First-principles data

compound  symmetry  system  theory  mean atomic volume [Å³/atom]
O6Pb2ScTa  P4/mmm  -  DFT-PBEsol  13.3
PPbPt5  P4/mmm  (110) biaxial strain, ε = +2.4%  PET-OMat-S (machine-learned potential)  17.3
Ag3Rh2Sc3  P-62m  -  SevenNet-l3i5 (machine-learned potential)  18.9
C12H32N2Se9  C2  -  optB88-vdW  12.5